| Formula | Case | Method | Remark | Result |
|---|---|---|---|---|
| Ruddlesden-Popper Sr4Hf3O10 | (001) film at -2% biaxial strain, space group P21/c | DFT (PBEsol) | not checked against measurements; the Ruddlesden-Popper cell can't hold tilts that may lower it | deformation energy vs. the unstressed lattice 140.6 meV per formula unit; average in-plane stress σ_avg (> 0 for tension) -3.5 GPa |
| monoclinic ZrO2 | Mg atom occupying a Zr lattice site adjacent to a N atom occupying an O lattice site (Mg_{Zr}–N_{O}), charge 0, spin 1/2, on the O site with 3 Zr at a mean 2.09 Å, about C1 symmetry, nucleus: Zr with 7 O at 2.06 to 2.28 Å, 3.02 Å from the atom with the most spin | hybrid DFT (HSE06) | the isotropic part is numerically unsure by about 3 MHz; the isotropic part lacks core polarization | ⁹¹Zr isotropic hyperfine coupling constant -14.5 MHz |
| a bilayer of GaSe-type Ga2SSe (S-Ga-Ga-Se from the bottom) on GaSe in AbbA CaaC stacking | sites lettered from the bottom, anions in capitals, strained to a common lattice | DFT (LDA) | not checked against measurements | calculated VBM–CBM gap 1.58 eV |
| clean Si(111)-2×2 with adatoms | band of the antisymmetric Ge-H stretch of GeH3 bonded to Si (4 modes per cell) at the reacting site after the step Ge2H6(g) → GeH3* + GeH3* (at an adatom and the nearest rest atom (bare Si and bare Si)), 1.5 nm² cell | r2SCAN+rVV10 | the product may have lower forms | intensity-weighted centroid of the harmonic frequencies 2133 cm^-1; anharmonic vibrational frequency in the Morse approximation 2055 cm^-1; harmonic wavenumber ν̃ of the deuterated analogue (D instead of H) 1521 cm^-1 |